First-principles data

- ordered Rb0.5K0.5I in R-3m: HSE06 calculated least direct gap 4.96 eV
- Cs3NiSiO5 in P2_1: r2SCAN+U calculated least direct gap 0.82 eV
- CsHg4BrCl4 in C2/m: HSE06 calculated least direct gap 3.46 eV
- PbHfF6 in R-3: HSE06 calculated least direct gap 7.46 eV